Simulation summary

compound & symmetry & system & functional & remark & result \\
\hline
Cu2HfTe2S & C2/m & Te vacancy, site 4i at 0.07 0 0.79, in the growth that favours it most & r²SCAN with HSE06 band edges & further charges may be stable & defect formation energy at mid-gap 3.17 eV \\
LiScS2 & R-3m & (0001) surface, ending in half a plane of Li over S & DFT-r2SCAN & - & surface formation energy 0.46 J/m² \\